First-principles data

At the vdW-DF2 level, Ti3InS6 [P-3m1] shows an average DOS within approximately ±0.4 eV of the Fermi level of 0.408 states/eV per atom. At the PET-OMAD-S (machine-learned potential) level, Cd2SnSe3S [P1] shows a transverse acoustic velocity vT in polycrystalline form of 1.671 km s⁻¹ and a θD from the mean sound velocity of 184.8 K. According to HSE12, the point defect Au_{Cu} in IrCuZn6 [Pmm2] (1 out of 4) has an average DOS within approximately ±0.4 eV of the Fermi level of 0.222 states/eV per atom. At the DFT-HSE06 level, the point defect Cu_{Pd} (next to 8 Pd and 4 Sc) in ScHfPd6 [P4/mmm] (1 out of 24) (remark: doubtful: it includes the strain energy of another functional's geometry) shows a substitution energy E_sub of 0.8 eV. At the DFT-HSE06 level, Lu substituting for La (12-fold site) in La3PdCu3 [C2] (1 in 15) shows a substitution energy E_sub of 0.2 eV. At the PET-OMat-S (machine-learned potential) level, RuAgCu2 [P3m1] shows a compression modulus of 155 GPa. According to DFT-r2SCAN, Y substituting for Ca (10-fold site) in Ca5Pt2 [P-1] (1 in 20) has a substitution energy E_sub of -0.1 eV. According to revTPSS, the point defect Pb_{Ag} (next to 5 Ag and 7 Al) in Ag4Al5 [C2/m] (1 out of 12) (remark: doubtful: it includes the strain energy of another functional's geometry) has a substitution energy E_sub of 1.2 eV. According to PET-OMat-S (machine-learned potential), TiNiAl6 [C2/m] has an average volume per atom of 15 A^3/atom. According to DFT-PBEsol, the point defect Se_{Sn} in tetragonal rutile tin dioxide (1 out of 8) has a substitution energy E_sub of 4.0 eV. According to SevenNet-l3i5 (machine-learned potential), La2YIn3S6 [C2/m] has an average volume per atom of 28 A^3/atom. At the SOGGA level, vanadium at the tungsten position (site 3 of 3) in Ti5W3C4 [R3m] (1 out of 12) shows an average DOS within approximately ±0.4 eV of the Fermi level of 0.693 states/eV per atom. At the MACE-MPA-0 (machine-learned potential) level, Ni5Co5Cu [Cm] shows a compression modulus of 207 GPa. According to BEEF-vdW, YLuCu4O8 [I-4] has a net spin moment of 0.1 μB/atom. At the DFT-PBEsol level, the point defect C_{i}× in La3InO3 [C2/m] (28-site supercell, all Δμ = 0 relative to the elemental phases) (remark: doubtful: it relaxed to a cell whose proportions differ from the given one's by over 8%) shows a ΔEf of 1.5 eV. According to DFT-PBEsol, the point defect Mo_{Cu}× in MoCuAl2 [P4/mmm] (supercell of 32 atoms) (remark: doubtful) has a total magnetic moment per cell of 0.658 Bohr magnetons.